{"formula": "TaSn2S4Se2", "sg": "P-3m1", "case": "neutral Ta vacancy, 36-atom cell", "xc": "HSE12s", "average DOS within approximately ±0.4 eV of the Fermi level [states/eV per atom]": 0.254}
{"formula": "Mg3PdGa2Al3", "sg": "P31m", "xc": "r2SCAN", "average DOS within approximately ±0.4 eV of the Fermi level [states/eV per atom]": 0.337}
{"formula": "tetragonal Li4Ti4Pt4Al3Ga", "sg": "#107", "xc": "TM", "average DOS within approximately ±0.4 eV of the Fermi level [states/eV per atom]": 0.492}
{"formula": "B2 CoAl", "xc": "MN12-SX", "average DOS within approximately ±0.4 eV of the Fermi level [states/eV per atom]": 0.254}